Within r2SCAN meta-GGA, the point defect P_Ca in fluorite calcium fluoride (remark: this charge state isn't settled) is found to have a nearest-neighbour P–Ca distance, charge state -4 of 2.65 Å, an off-centre displacement of the P atom at charge -4 of 1.35 Å, a nearest-neighbour P–Ca distance, charge state -5 of 2.82 Å and an off-centre displacement of the P atom at charge -5 of 1.32 Å.